First-principles data

AM05 predicts that Bi substituting for Sn in CaNi4Sn2 [I4/mcm] (1 in 8) has a density of electronic states g(E) within roughly 0.4 eV on either side of the Fermi level of 0.700 states/eV per atom.
mTASK predicts that Ca3ZnO [#166] has a density of electronic states g(E) within roughly 0.4 eV on either side of the Fermi level of 0.432 states/eV per atom.
hybrid DFT (HSE06) predicts that PtPd3Te8 [#12] has a density of electronic states g(E) within roughly 0.4 eV on either side of the Fermi level of 0.355 states/eV per atom.
MS-B86bl predicts that ScHfCoZn [#99] has a density of electronic states g(E) within roughly 0.4 eV on either side of the Fermi level of 0.572 states/eV per atom and a spin polarization near the Fermi level of 15.26 %.